When Y2InGaO6 [P-6m2] is calculated with GGA-PBE, the CBM effective mass is 0.39 m_e.

When ordered Cs₀.₅Li₀.₅Se [P6₃/mmc] is calculated with PBE+D4, the CBM effective mass is 0.53 m_e.

We ran rev-vdW-DF2 on HfZr2TiO8 [C222] (-2% uniaxial strain along [100]) and found that its CBM effective mass is 0.85 m_e.

When KInSe₂ [I4̄2d] is calculated with GGA-PBE, the CBM effective mass is 0.28 m_e.